Calculated properties

* α-cristobalite SiO2(101) with 4.9 Si-CH3 per nm², F atom (bonded to C of the surface) of reacted ClF3 (split into ClF (with no bond to the surface), CH3F (with CH3 from the slab, with no bond to the surface) and F (on Si)), coverage 0.61 per nm²: r2SCAN on r2SCAN+rVV10 geometries (remark: other products may be lower) Bader charge of F (ground state) -0.68 e, Bader charge of F (with the core hole, counting its charge) 0.07 e, adsorbate's gain of Bader electrons with the core hole (which overstates the charge transfer) 0.25
* a-Al2O3 with F coverage of 7.2 nm⁻², F atom (bonded to Si) of intact adsorbed SiF4, coverage 0.90 per nm²: r2SCAN on r2SCAN+rVV10 geometries (remark: one small patch, and a learned potential made the glass; the surface is metastable, as it has a lower form; at best metastable, as a reacted form is lower; a bond of the surface opens) Bader charge of F (ground state) -0.81 e, Bader charge of F (with the core hole, counting its charge) 0.02 e, adsorbate's gain of Bader electrons with the core hole (which overstates the charge transfer) 0.14
* (2×2)-O/Ru(0001) (0.25 ML, hcp hollow), F atom (bonded to W; one of 4 alike) of intact adsorbed WF6, coverage 0.99 per nm²: r2SCAN on r2SCAN+rVV10 geometries (remark: partly dissociated, with a bond stretched by over 18%; a bond of the surface opens) Bader charge of F (ground state) -0.60 e, Bader charge of F (with the core hole, counting its charge) 0.04 e, adsorbate's gain of Bader electrons with the core hole (which overstates the charge transfer) 0.59, range of the initial-state F 1s shifts over the like atoms (highest less lowest) 0.29 eV